DFT results

We ran r2SCAN+rVV10 on Ba4Bi3 (I-43d) and found that its shear modulus μ is 14 GPa and its E is 36 GPa. When Sr2HgIn3 (P3m1, No. 156) is calculated with r²SCAN, the shear modulus μ is 26 GPa and the E is 63 GPa. We ran r²SCAN on YB4 (yttrium tetraboride) (P4/mbm, No. 127) and found that its shear modulus μ is 149 GPa and its E is 352 GPa. In the lab, YB4 (P4/mbm) shows a Young's modulus of 350 GPa. When PrBeN (Cmcm, No. 63) is calculated with r²SCAN, the shear modulus μ is 70 GPa and the E is 174 GPa. We ran r²SCAN on Rh2HfAl (I4/mmm) and found that its shear modulus μ is 85 GPa and its E is 224 GPa. We ran r²SCAN on BaPd4P2 (P42/mnm, No. 136) and found that its shear modulus μ is 32 GPa and its E is 88 GPa. We ran r²SCAN on B2 RhZn and found that its shear modulus μ is 84 GPa and its E is 221 GPa. We ran DFT-LDA on TiNb3C4 (Cmmm, No. 65) and found that its shear modulus μ is 223 GPa and its E is 543 GPa. We ran r²SCAN on ScNi2Ge3 (I4/mmm) and found that its shear modulus μ is 55 GPa and its E is 145 GPa. When G-phase Hf6Co16Ge7 is calculated with r²SCAN, the shear modulus μ is 108 GPa and the E is 271 GPa. When Ti3VMo (P21/m, No. 11) is calculated with r²SCAN, the shear modulus μ is 52 GPa and the E is 138 GPa. When ThNb2N4 (Cmcm) is calculated with r²SCAN, the shear modulus μ is 135 GPa and the E is 345 GPa. When Hf2B3 (Cmcm, No. 63) is calculated with r2SCAN+rVV10, the shear modulus μ is 217 GPa and the E is 497 GPa. When YSc2S3 (P-3m1) is calculated with r²SCAN, the shear modulus μ is 55 GPa and the E is 141 GPa. We ran r²SCAN on Cu3Mo2O9 (P-1) and found that its shear modulus μ is 25 GPa and its E is 65 GPa. When CaCu4P2 (P42/mnm) is calculated with r²SCAN, the shear modulus μ is 61 GPa and the E is 156 GPa. We ran r²SCAN on γ-yttrium disilicate and found that its shear modulus μ is 66 GPa and its E is 172 GPa. In the lab, it shows a shear modulus of 61 GPa (γ, ceramic) and a Young's modulus of 155 GPa (γ, ceramic). When rucklidgeite (PbBi2Te4) (R-3m, No. 166) (ISPIN = 1) is calculated with r2SCAN+rVV10, the shear modulus μ is 21.5 GPa and the E is 53.1 GPa. We ran r2SCAN+rVV10 on sulvanite copper niobium selenide and found that its shear modulus μ is 26 GPa and its E is 65 GPa. We ran r2SCAN+rVV10 on V5Te4 (C2/m, No. 12) and found that its shear modulus μ is 34 GPa and its E is 85 GPa. We ran r2SCAN+rVV10 on TlNb6Se8 (P-3, No. 147) and found that its shear modulus μ is 56 GPa and its E is 139 GPa. When MnFe14Co (Cmmm, No. 65) is calculated with r²SCAN, the shear modulus μ is 75 GPa and the E is 197 GPa. When TlF (thallium fluoride) (Pbcm, No. 57) is calculated with r2SCAN+rVV10, the shear modulus μ is 9 GPa and the E is 25 GPa. When Zn4TeSe3 (I-42m, No. 121) is calculated with r²SCAN, the shear modulus μ is 29 GPa and the E is 74 GPa. When MgRuGa2 (Cmcm, No. 63) is calculated with r²SCAN, the shear modulus μ is 48 GPa and the E is 123 GPa. We ran r2SCAN+U on KV3Si2O9 (P63/mmc, No. 194) and found that its shear modulus μ is 64 GPa and its E is 162 GPa. We ran r²SCAN on V2Ru3Be (P4/mmm) and found that its shear modulus μ is 120 GPa and its E is 311 GPa. When Ni5InAl2 (I4/mmm, No. 139) is calculated with r²SCAN, the shear modulus μ is 63 GPa and the E is 168 GPa. When PrIrCl (P-3m1) is calculated with r2SCAN+rVV10, the shear modulus μ is 18 GPa and the E is 48 GPa. We ran r²SCAN on Ba4Ru6O19 (I23, No. 197) and found that its shear modulus μ is 49 GPa and its E is 129 GPa. We ran r2SCAN+rVV10 on CdAl2Br8 (cadmium tetrabromoaluminate) (Pc, No. 7) and found that its shear modulus μ is 8 GPa and its E is 19 GPa. We ran r²SCAN on CaLaCu4 (Immm, No. 71) and found that its shear modulus μ is 18 GPa and its E is 49 GPa.